Formula; Space group; System; Theory; Remark; Defect formation enthalpy ΔHf [eV]
orthorhombic AuKO₂; Cmcm; neutral lithium interstitial (Liᵢ), 48-atom supercell, referenced to the pure elements; HSE06; doubtful: it includes the strain energy of another functional's geometry; -0.24